DFT results

r2SCAN run on L10 FeNi(110) surface, 3.5 Å thick finished: density of states within about 0.2 eV of the Fermi level = 0.896 states/eV per atom, spin polarisation near the Fermi level = -66.15 %, largest spin moment on one atom = 3.110 μB
PBE run on body-centered cubic Ta(111) surface, 10.4 Å thick finished: density of states within about 0.2 eV of the Fermi level = 1.087 states/eV per atom
PBE run on intermetallic SrCaPt2Cd(010) surface (Imm2), 11.7 Å thick finished: density of states within about 0.2 eV of the Fermi level = 0.417 states/eV per atom
PW91 run on rock-salt InN(001) surface, 13.9 Å thick (remark: doubtful) finished: density of states within about 0.2 eV of the Fermi level = 0.117 states/eV per atom
PBEsol run on monoclinic CoGe(100) surface, 11.6 Å thick finished: density of states within about 0.2 eV of the Fermi level = 0.756 states/eV per atom
WC run on AgAu2 (Immm), (010) surface, 4.1 Å film finished: density of states within about 0.2 eV of the Fermi level = 0.310 states/eV per atom
WC run on zinc-blende FeN(110) surface, 10.5 Å thick finished: density of states within about 0.2 eV of the Fermi level = 0.695 states/eV per atom
r2SCAN+rVV10 run on MoReS2Te2(110) surface (Imm2), 15.0 Å thick finished: density of states within about 0.2 eV of the Fermi level = 0.288 states/eV per atom